Calculated properties

compound & symmetry & case & functional & remark & result \\
\hline
ordered Hg$_{0.75}$Cd$_{0.25}$Se$_{0.375}$S$_{0.125}$Te$_{0.5}$ & #6 & - & hybrid DFT (HSE06) & doubtful: it includes the strain energy of another functional's geometry & excess enthalpy over a mechanical mixture of R3m Hg$_{3}$CdSe$_{2}$Te$_{2}$ and R3m Hg$_{3}$CdS$_{2}$Te$_{2}$ -2.778 meV per atom \\
(110)-oriented AlTl$_{2}$NaF$_{6}$ surface & #225 & 8.8 Å film & DFT (PBEsol) & - & surface energy γ 0.34 J/m2 \\